Calculated properties

thermal atomic layer deposition of Ru on Ru(0001) using Ru(cod)(CO)₃ followed by O₂, doses: 10 Pa for 2 s then 100 Pa for 10 s, with 5 s purges, cod: 1,5-cyclooctadiene by a mean-field microkinetic model on rev-vdW-DF2 (worse than guessing on published processes) (remark: this model missed its lab check; the model has no sink for the precursor's carbon, so any that stays limits growth; no growth of Ru, with solid RuO2 favoured; that may be false, as this functional puts deposition too far uphill) => net Ru growth per cycle (100 °C) 0.00 atoms/nm², net Ru growth per cycle (200 °C) 0.00 atoms/nm²